Ru2CuAl [No. 31], Ge replacing Al, Ge doping level: 25%
functional: PBEsol
lattice constant a: 4.315 Å
lattice constant b: 4.576 Å
lattice constant c: 5.277 Å
mean distance from the doped site to its 12 nearest neighbours: 2.646 Å
change in volume per atom: 0.192 %

ordered Mg0.6Zn0.4O [No. 166]
functional: PBE
lattice constant a: 6.062 Å
lattice constant c: 37.09 Å

CoPd [No. 166]
functional: PBEsol
lattice constant a: 2.637 Å
lattice constant c: 12.68 Å

In4Ga4S3Se5 [No. 6]
functional: PBE+D3(BJ)
lattice constant a: 6.649 Å
lattice constant b: 3.833 Å
lattice constant c: 16.23 Å
density: 4.934 g/cm³
mean distance to the nearest neighbour: 2.483 Å
β of the conventional cell: 90.32 °

ordered Hf0.5Ti0.5Si [No. 11]
functional: PBE
lattice constant a: 5.143 Å
lattice constant b: 3.715 Å
lattice constant c: 6.750 Å

OsSbS [P21/c]
functional: PBEsol
lattice constant a: 6.212 Å
lattice constant b: 6.128 Å
lattice constant c: 6.214 Å
density: 10.39 g/cm³
mean distance to the nearest neighbour: 2.416 Å
β of the conventional cell: 111.6 °
lab value: density 10.35 g/cm³ (arsenopyrite type, 298 K, X-ray density)

Cu2ScAlO4 [P-3m1], F substituting for O (next to 1 Cu), 1 in 16
functional: PBEsol
lattice constant a: 3.017 Å
lattice constant c: 11.54 Å
mean distance from the doped site to its nearest neighbour: 1.943 Å
change in volume per atom: 0.386 %

In2Al2AsSb3 [Pmm2]
functional: PBE
lattice constant a: 4.451 Å
lattice constant b: 8.950 Å
lattice constant c: 6.297 Å

CsHF2 [No. 140]
functional: LDA
lattice constant a: 5.922 Å
lattice constant c: 7.514 Å
density: 4.333 g/cm³
mean distance to the nearest neighbour: 1.600 Å
mean distance from Cs to its 8 nearest neighbours: 2.969 Å
lab value: a = 6.14, c = 7.84 Å (α, 313 K), density 3.86 g/cm³

MgHgZn2S4 [P3m1], Cl substituting for S (next to 3 Hg and 1 Zn), 1 in 16
functional: PBE
lattice constant a: 3.978 Å
lattice constant c: 13.35 Å
mean distance from the doped site to its 4 nearest neighbours: 2.739 Å
change in volume per atom: 1.561 %

B1 ZrC, Ta replacing Zr, Ta doping level: 6.25%
functional: PBEsol
lattice constant a: 4.655 Å
mean distance from the doped site to its 6 nearest neighbours: 2.272 Å
change in volume per atom: -1.057 %

In6PAs5 [No. 156], Ge replacing In (site 2 of 6), 1/24 substitution
functional: r²SCAN
lattice constant a: 4.299 Å
lattice constant c: 20.96 Å
mean distance from the doped site to its 4 nearest neighbours: 2.506 Å
change in volume per atom: -0.197 %